Computed values

Formula  Case  Functional  Remark  Result
amorphous In-Ga oxide (In:Ga = 1:1)  O atom (bonded to 2 In and 2 Ga; 3.37 Å from the defect) at interstitial H (charge -1; as a hydroxyl; nearest metals Ga at 2.5 Å, In at 2.7 Å, Ga at 2.8 Å, In at 3.1 Å and Ga at 3.3 Å)  DFT (r2SCAN)  not checked against measurements; a learned potential made the glass; it may ionize in a larger cell; metals trap two of the electrons, and in HSE06 such forms are almost never as stable as charge +1; includes a lasting rearrangement of the glass; without the cell's charged background, about 0.2 eV higher per unit of positive charge; with the core hole its sign may differ  initial-state O 1s binding-energy shift (relative to its element's mean in the defect-free film) 0.11 eV; initial-state O 1s binding-energy shift (relative to the same atom without the defect) 0.01 eV
low-density a-InGaZnO₄ (ρ = 5.24 g/cm³)  In atom (with a share of the trapped electrons; neighbours O at 2.13, 2.17 and 2.20 Å; nearest metal Zn at 2.58 Å; 2.58 Å from the defect) at interstitial H (charge -1; as a hydroxyl; nearest metals Ga at 2.4 Å, Zn at 2.5 Å, Zn at 2.5 Å, In at 2.6 Å and In at 3.1 Å)  DFT (r2SCAN)  such values missed their lab check, which had only other elements; a learned potential made the glass; metals trap two of the electrons, and in HSE06 such forms are almost never as stable as charge +1; includes a lasting rearrangement of the glass  quadrupole coupling C_Q of ¹¹⁵In -335 MHz; field-gradient asymmetry η 0.58